Calculated properties

Task: estimate the DFT (r2SCAN) result for a Ga atom (bonded to 4 O; 3.49 Å from the defect) at an O vacancy holding one H (charge -1; as H on metal; the missing O was bonded to 3 Ga; nearest metals Ga at 1.6 Å, Ga at 1.8 Å, Ga at 2.1 Å, Ga at 3.4 Å and Ga at 3.4 Å) in amorphous GaZnO_x (Ga/Zn = 5/1) (remark: not checked against measurements; a learned potential made the glass; metals trap two of the electrons, and in HSE06 such forms are almost never as stable as charge +1; without the cell's charged background, about 0.2 eV higher per unit of positive charge; with the core hole its sign may differ).
Answer: initial-state Ga 1s core-level shift (CLS) from the mean Ga binding energy in the defect-free film 0.17 eV and initial-state Ga 1s core-level shift (CLS) from the same atom's binding energy in the pristine structure 0.03 eV

Q: What does r2SCAN-D4//ωB97X-D3(BJ) give for the gas-phase dissociative electron attachment e⁻ + FeCpCl(CO)2 → FeCpCl(CO)⁻ + CO (remark: not checked against measurements; a ground state's spin is unsure)?
A: The thermodynamic threshold (T = 0 K) is -0.22 eV.

Q: What does ωB97M-V/C-PCM//B3LYP-D4 give for ethylenediamine-mediated hydrolysis of the organosilicate low-k model compound Si(OSiH3)2(CH3)–OSiH3 at its Si–O bond in aqueous medium (1 M etchant, 3 more waters treated explicitly, associative channel, distinct from the lowest-lying path found) (remark: this method missed its lab check)?
A: The effective activation Gibbs energy at 25 °C (maximum rise above the lowest preceding minimum, reactants included) is 67.9 kJ/mol.

Q: What does DFT (r2SCAN) give for an O atom (bonded to 2 In and 2 Zn; 2.60 Å from the defect) at interstitial H (charge -1; as a hydroxyl; nearest metals Ga at 2.3 Å, In at 2.8 Å, In at 2.9 Å, In at 3.2 Å and In at 3.3 Å) in non-crystalline InGaZnO4 (remark: not checked against measurements; a learned potential made the glass; it may ionize in a larger cell; metals trap two of the electrons, and in HSE06 such forms are almost never as stable as charge +1; without the cell's charged background, about 0.2 eV higher per unit of positive charge; with the core hole its sign may differ)?
A: The initial-state O 1s core-level shift (CLS) from the mean O binding energy in the defect-free film is -0.21 eV and the initial-state O 1s core-level shift (CLS) from the same atom's binding energy in the pristine structure is -0.61 eV.

Task: estimate the DFT-PBEsol result for iron (Im-3m) (shear plane (001), shear direction [100], remaining stresses zero) (remark: not checked against measurements; functionals differ widely for this metal).
Answer: γ_eng at τ_peak 18.4 %

Q: What does ωB97X-D3(BJ) give for the transition state of the gas-phase ligand exchange Cu(hfac)(vtms) + AlH3 → CuH(vtms) + AlH2(hfac) (singlet path, step 2 of 2; hfac: hexafluoroacetylacetonate, vtms: vinyltrimethylsilane, SiC5H12)?
A: The Al-O internuclear distance for the bond formed in going from reactants to products is 1.82 Å and the aluminum-oxygen bond order from Mayer analysis for the bond that the reaction forms is 0.95.

Task: estimate the hybrid DFT (HSE06) result for C15 Au2Bi (r²SCAN geometry).
Answer: ⟨v_F⟩ 10.1 ×10⁵ m/s

Task: estimate the ωB97M-V/SMD//B3LYP-D4 result for the Si-N bond-breaking reaction of the SiON model cluster Si(OSiH3)2(NH2)-NHSiH3 by acid hydrolysis with H3O⁺ as the aqueous etchant (1 M etchant, 3 more waters treated explicitly, associative channel) (remark: this method missed its lab check).
Answer: ΔG(isolated reactants → Si–N cleavage TS4) at 25 °C -12.0 kJ/mol and relative free energy of the product complex (PC) at 25 °C, with the sum of the isolated reactants set to zero -46.5 kJ/mol

Task: estimate the r2SCAN+rVV10 result for Ga(NMe2)3 adsorbed on hydroxylated bixbyite In2O3(111), with 3.4 bridging OH per nm² (molecularly adsorbed at 0.56 per nm²) (remark: not checked against measurements; counts from the monomer, though the vapour can be largely dimers; a bond of the surface opens).
Answer: ΔE_ads (negative means binding) -3.00 eV

Q: What does transition-state theory on rev-vdW-DF2//r2SCAN+rVV10 (no better than guessing on published processes) give for the initial uptake of bis(ethylcyclopentadienyl)ruthenium after the inhibitor trimethoxy(propyl)silane (100 Pa; a layer with a one-molecule gap in each cell wherever it stays) on bare W(110) vs. methylated a-SiO2 as a SiOCH model (2.8 nm⁻² Si-CH3, 1.4 nm⁻² OH) (p_precursor = 10 Pa) (remark: this method missed its lab check on sticking probabilities; first steps on ideal surfaces, not a film's selectivity; one patch of a glass that a learned potential made; the limits are for a further step that takes 1 s or no time; the slab may have a lower form; this approach missed its lab check on selectivity)?
A: The lower limit of log10 of the uptake-rate ratio W(110)/SiOCH at 150 °C is 19.1 and the upper limit of the common logarithm of the uptake rate on W(110) divided by that on SiOCH, 150 °C is 22.0.

Task: estimate the r2SCAN+rVV10 result for Hf(NEtMe)4 adsorbed on fluorinated monoclinic HfO2(-111), with 18.3 F per nm² (molecularly adsorbed at 0.76 per nm²) (remark: the surface is metastable, as it has a lower form; a bond of the surface opens).
Answer: total Bader charge summed over the adsorbate atoms, net of nuclear charge 0.32 e and adsorption-induced vacuum level shift -1.63 eV

Q: What does ωB97X-D3(BJ) give for the pre-reaction complex of the gas-phase protolysis IrCl(CO)3 + HCOOH → Ir(HCOO)(CO)3 + HCl (calculated as a singlet)?
A: The H-Cl internuclear distance for the bond formed in going from reactants to products is 2.21 Å and the hydrogen-chlorine bond order from Mayer analysis for the bond that the reaction forms is 0.11.